## ZrMoSi (Pnma), (100) surface, 3.5 Å film
HSE06 results
N(E) within ~0.2 eV of EF: 0.534 states/eV per atom

## intermetallic ZrAg4(110) (No. 87), slab thickness = 18.5 Å
PBEsol results
surface energy σ: 1.40 J/m²

## niobium vanadium sulfide NbVS5 (No. 11), sheet, 2 monolayers
HSE12s+SOC results
calculated energy gap: 0.00 eV

## chalcopyrite AgGaSe2 (I-42d), Fe substituting for Ga, 25% Fe
PBEsol+SOC results
remark: doubtful: the moment doesn't fit the electron count, so bands are partly filled on this k-mesh
total magnetic moment per cell: 4.803 μ_B
maximum site-projected spin moment: 3.401 μ_B
largest single-atom μ_orb (magnitude): 0.084 μ_B

## La3SO3 (R-3), neutral Cu interstitial, 28-atom cell, from the pure elements
HSE06 results
remark: doubtful: the run may have ended in a false, metastable or unconverged electronic or spin state
E_form: 1.09 eV

## intermetallic Co6Ga5Al (No. 65)
HSE06 results
N(E) within ~0.4 eV of EF: 0.324 states/eV per atom

## Ni2Co2Ti3ZrGe4 (No. 6)
r²SCAN+rVV10 results
enthalpy of formation: -0.66 eV atom⁻¹

## intermetallic YZrCo2(110) (No. 123), slab thickness = 6.8 Å
HSE06 results
calculated energy gap: 0.00 eV

## Sc3Sb2S(10-10) (No. 164), slab thickness = 13.6 Å
r2SCAN results
workfunction: 3.54 eV

## intermetallic MgSc5Ir4(101) (No. 123), slab thickness = 12.3 Å
LDA results
remark: doubtful: it includes the strain energy of another functional's geometry
surface energy σ: 2.42 J/m²

## intermetallic Rh2PdZn3(101) (No. 123), slab thickness = 11.3 Å
LDA results
remark: doubtful: it includes the strain energy of another functional's geometry
surface energy σ: 2.58 J/m²

## lithium dysprosium selenide LiDySe2 (No. 166)
r2SCAN results
N(E) within ~0.2 eV of EF: 0.849 states/eV per atom
average Fermi velocity: 0.691 10⁵ m/s
near-EF spin polarization: -93.53 %
maximum site-projected spin moment: 4.763 μ_B

## oP10-chromium tetraboride(001), slab thickness = 5.7 Å
LDA results
remark: doubtful: it includes the strain energy of another functional's geometry
surface energy σ: 3.54 J/m²

## indium gallium phosphide In4GaP5 (No. 82), V_In⁰ center, 30 atoms per supercell, pure elements as reference
r²SCAN+rVV10 results
remark: doubtful: it includes the strain energy of another functional's geometry
E_form: 4.78 eV

## scandium rhodium zinc boride Sc2Rh5ZnB2 (No. 127), Se_B center, 1 in every 8 substituted
r2SCAN results
N(E) within ~0.4 eV of EF: 0.331 states/eV per atom

## Pb2CdSnTe4 (P4mm), (110) surface, 9.5 Å film
HSE06 results
calculated energy gap: 0.54 eV

## Ge5Si2C (Cm), neutral Ge vacancy (site 2 of 5), 32-atom cell, from the pure elements
SevenNet-0 (machine-learned potential) results
E_form: 0.50 eV

## TlSe-type GaInTe2, Nb_Ga center, 1 in every 8 substituted
HSE06 results
calculated energy separation between the highest filled and lowest empty states: 0.000 eV
maximum site-projected spin moment: 1.450 μ_B

## lanthanum silver antimonide LaAg3Sb2 (No. 164), (10-10) slab, slab thickness = 8.0 Å
r2SCAN results
calculated energy gap: 0.00 eV

## calcium lanthanum silver selenide CaLaAgSe3 (No. 11), (001) slab, slab thickness = 17.9 Å
HSE06 results
surface energy σ: 0.33 J/m²

## intermetallic FePt5 (No. 189), Zn_Fe center, 1 in every 6 substituted
PBEsol+DMFT results
maximum PM-phase persistent d-shell moment: 2.999 μ_B
maximum equal-time d-shell moment: 3.124 μ_B

## intermetallic V10Co (No. 12)
MEAM (force field) results
cell volume per atom: 13.4 Å3/atom

## MnRh6Al5 (Cmmm), (010) surface, 12.6 Å film
HSE06 results
remark: doubtful: it includes the strain energy of another functional's geometry
surface energy σ: 2.29 J/m²

## intermetallic Zr4TiPt (No. 38)
r2SCAN results
average nearest-neighbor distance around Zr (CN = 14): 3.189 Å

## monoclinic dibarium titanate, In_Ti center, 1 in every 4 substituted
r2SCAN results
a: 6.192 Å
unit-cell parameter b: 7.745 Å
c-axis lattice parameter: 12.00 Å
average of the 4 shortest interatomic distances from the doping site: 2.056 Å
volumetric strain based on volume per atom: 2.590 %

## potassium hexafluorophosphate(11-20) (No. 148), slab thickness = 11.0 Å
HSE06 results
remark: doubtful
calculated energy gap: 9.57 eV

## CsK4H5 (C2/m), (100) surface, 11.7 Å film
r2SCAN results
IP: 3.91 eV

## magnesium selenite (No. 62)
HSE06 results
calculated energy gap: 5.64 eV

## Nb5SiAs2(101) (No. 140), slab thickness = 11.4 Å
HSE06 results
remark: doubtful: it includes the strain energy of another functional's geometry
surface energy σ: 1.92 J/m²

## calcium beryllium nitride CaBe2N2 (No. 140), (100) slab, slab thickness = 5.5 Å
r²SCAN+D4 results
IP: 4.82 eV

## Cu5In (Cmmm), (100) surface, 5.7 Å film
PBEsol results
N(E) within ~0.2 eV of EF: 0.330 states/eV per atom

## titanium vanadium germanide TiVGe (No. 62), (001) slab, slab thickness = 4.0 Å
PBEsol results
workfunction: 4.45 eV